Calculated properties

optB86b-vdW on r2SCAN geometries predicts that manganese at the iridium position in IrO$_{2}$ [P4$_{2}$/mnm] (element-rich limits at μ$_{i}$ = μ$_{i}$(pure element) or where a vacancy formation energy reaches zero, other compounds neglected) (remark: not checked against measurements) has a Mn impurity formation energy in the Ir-rich limit, referenced to bulk Mn of -2.54 eV and a Mn impurity formation energy in the O-rich limit, referenced to bulk Mn of -5.38 eV.